Simulation summary

formula & case & theory & remark & result \\
\hline
ZB indium phosphide & phosphorus vacancy, spin magnetic moments of 0 and 1 μB in charge states +3 and +2, respectively & HSE06 + one-dimensional multiphonon theory & one charge is never the lowest (negative U); from an extrapolated curve; other routes probably dominate; such values missed their lab check badly, and real capture can be far faster & direct multiphonon capture cross-section at 300 K (electron capture at charge +3) 1e-14 cm²; direct multiphonon capture cross-section at 150 K (electron capture at charge +3) 7.4e-16 cm²; direct multiphonon capture cross-section at 450 K (electron capture at charge +3) 2.6e-14 cm²; direct multiphonon capture coefficient at 300 K (electron capture at charge +3) 4.2e-07 cm³/s; activation energy of the capture cross-section near 300 K (electron capture at charge +3) 0.08 eV \\
diamond cubic silicon & zirconium interstitial, spin magnetic moments of 2 and 3 μB in charge states +2 and +1, respectively & HSE06 + one-dimensional multiphonon theory & the spin is unsure; from an extrapolated curve; other routes probably dominate; such values missed their lab check badly, and real capture can be far faster & direct multiphonon capture cross-section at 300 K (hole capture at charge +1) 1.3e-18 cm²; direct multiphonon capture cross-section at 150 K (hole capture at charge +1) 1.9e-19 cm²; direct multiphonon capture cross-section at 450 K (hole capture at charge +1) 3.9e-18 cm²; direct multiphonon capture coefficient at 300 K (hole capture at charge +1) 2.1e-11 cm³/s; activation energy of the capture cross-section near 300 K (hole capture at charge +1) 0.07 eV \\